Computed values

* wet-chemical Si-Si bond oxidation by aqueous peracetic acid in a Si(OH)$_3$-SiF$_3$ cluster representing silicon, 3 more waters included explicitly, 1 mol dm⁻³ etchant, oxidation proceeds stepwise: PBE0-D3(BJ)/SMD//B3LYP-D4 (remark: this method missed its lab check) ΔG(separated reactants → reactant complex) at 25 °C 9.2 kJ mol⁻¹, G(TS1) − G(separated reactants) for Si–O bond formation with H transfer at 25 °C 20.9 kJ mol⁻¹, free energy ΔG$_{int}$ at 25 °C of the reaction intermediate prior to bond scission relative to the free reactants 5.5 kJ mol⁻¹, ΔG‡ of TS2 for Si–O formation with Si–Si cleavage, O–O cleavage and H transfer at 25 °C, measured from the separated reactants 17.6 kJ mol⁻¹, Gibbs free energy of the product complex relative to the separated reactants at 25 °C -557.0 kJ mol⁻¹
* amorphous In-Ga-Zn oxide (In:Ga:Zn = 2:1:3), O atom (bonded to 1 In, 1 Ga and 1 Zn; to 1 In, 1 Ga and 2 Zn without the defect; 3.71 Å from the defect) at an O vacancy (charge 0; the missing O was bonded to 1 In, 1 Ga and 2 Zn; nearest metals Zn at 1.6 Å, Zn at 1.6 Å, In at 2.0 Å, Ga at 2.3 Å and Zn at 3.3 Å): HSE06 on r2SCAN geometries (remark: such values missed their lab check; a learned potential made the glass) ¹⁷O quadrupolar coupling constant C_Q 2.92 MHz
* gas-phase silylation Ru(EtCp)(dmpd) + SiH4 → Ru(EtCp)(SiH3) + Hdmpd, Hdmpd: 2,4-dimethyl-1,3-pentadiene, dmpd: 2,4-dimethylpentadienyl: ωB97X-D3(BJ) (remark: an atom bridges the metal and another atom in the product) distance between the newly bonded Ru and Si atoms in the first product 2.24 angstrom, MBO(Ru–Si) for the new bond in the first product 1.09, partial atomic charge (Hirshfeld) on Ru in product 1 0.20 e
* 4H-SiC (space group #186), complex formed by a Si-on-C antisite defect and a Sc-on-Si substitution (Si$_\text{C}$–Sc$_\text{Si}$), 4H polytype, charge +4, Cs symmetry, atom: the defect's Si, with 4 C, 1 Sc and 3 Si as neighbours: HSE06 at r2SCAN's lattice (remark: further local modes may be missing) highest single-atom vibrational wavenumber with all other atoms frozen 579 cm^-1
* Al$_3$Nb (space group #139), S at a vacancy trap on the Al sublattice, minimum-energy Al position, S coordination: 4 Nb + 8 Al: DFT-r2SCAN lowest of the three local vibrational mode energies of S (host atoms fixed) 19 meV, S LVM energy (middle of 3 modes, fixed host) 30 meV, highest vibrational mode energy ħω of S (host atoms fixed) 30 meV
* m-ZrO$_2$, Tc-on-Zr substitution (Tc$_\text{Zr}$), spin-polarized, total moment 2 μB at charge state -3 and 1 μB at charge state -4, not the lowest-energy structure but a metastable one at charge state -3: HISS + one-dimensional multiphonon theory with HSE06 coupling (remark: one charge is never the lowest (negative U); the carrier changes its orbital on the way; one vibration describes it poorly; from an extrapolated curve; the repulsion is overstated; such values missed their lab check badly, and real capture can be far faster) electron capture cross-section σ$_n$ at 300 K via direct multiphonon emission, defect charge q = -3 before capture 1.4e-24 cm²
* conversion of MoBr$_2$* and H* into MoBr* and HBr* over the silicon-terminated (10$\bar{1}$1) facet of hexagonal MoSi$_2$: RPBE//rev-vdW-DF2 (remark: this method puts whole depositions too far uphill) reaction energy for separately adsorbed reactants and products 0.98 eV
* amorphous ternary oxide containing indium and zinc in a mole ratio of 1 to 5, O atom (bonded to 3 In and 1 Zn; 3.87 Å from the defect) at an O vacancy holding two H (charge +2; as one H on metal and a hydroxyl; the missing O was bonded to 2 In and 2 Zn; nearest metals Zn at 1.9 Å, Zn at 1.9 Å, In at 2.6 Å, In at 2.9 Å and Zn at 3.3 Å): DFT-r2SCAN (remark: such values missed their lab check; a learned potential made the glass) ¹⁷O quadrupolar coupling constant C_Q -2.50 MHz, EFG asymmetry parameter η 0.30